Simulation summary

RhNiB(101) (Pnma), NM calculation by DFT-r2SCAN => specific surface energy 2.41 J/m²
BaSn2 (P-3m1) by rev-vdW-DF2 => mass per unit volume 5.87 g/cm3, energy relative to competing phases -11 meV atom⁻¹, N(E_F) 0.04 per eV per atom
Ag₂CaSiSe₄ (I222) by r2SCANh (remark: without LO-TO splitting) => highest Γ-point phonon frequency 416 cm-1
In5As3S3 (Cm) by DFT-r2SCAN => calculated band gap 1.10 eV
C₂N₂ (Pbca) by HSE06 with spin-orbit coupling where it matters, at 300 K => density of states effective mass of holes calculated with the HSE06 hybrid functional 3.86 m₀, conduction-band DOS effective mass from HSE06 2.18 m₀
MnCu₄Se₄ (P4̄3m), temperature: 300 by DFT-r2SCAN => fractional four-phonon contribution to the inverse lifetime of heat-carrying phonons at room temperature from Boltzmann transport theory at the r2SCAN level 14.6 %, MFP below which phonons contribute 50% of κ_lat at room temperature (r²SCAN, BTE) 107.6 nm
Nb₂Bi₂₄O₄₁ (P222) by DFT-PBEsol => shear modulus μ 29 GPa, Young's modulus of elasticity 73 GPa
Cu₈KAs₄ (I4/m) by DFT-r2SCAN => heat of formation -0.14 eV per atom
wolframite-type NbScO₄ (P2/c) by r2SCAN, from the elastic constants => polycrystalline longitudinal sound velocity 7.53 km s⁻¹, v_t (polycrystal) 3.79 km s⁻¹, Θ_D (elastic) 552 K
D03 Mg₃Nd by phonons alone in r2SCAN, at 300 K => electronic mean free path ℓ at room temperature calculated with r²SCAN 8.9 nm
YMoN3 (Pna21), (010) surface by r2SCAN+rVV10 => specific surface energy 1.66 J/m²
Zn₄CaO₅ (P3m1) by DD-r2SCANH with spin-orbit coupling => calculated band gap 2.88 eV
Sc₃N₂(0001) (R3̄m) by DFT-r2SCAN => specific surface energy 1.30 J/m²
V12O29 (C2/m) by r2SCAN+U => heat of formation -2.29 eV per atom
CuGe₂As₃ (Cc) by vdW-DF-cx => heat of formation -0.01 eV per atom
NbYN₂(101̄1) (P6₃/mmc) by DFT-r2SCAN => specific surface energy 2.28 J/m²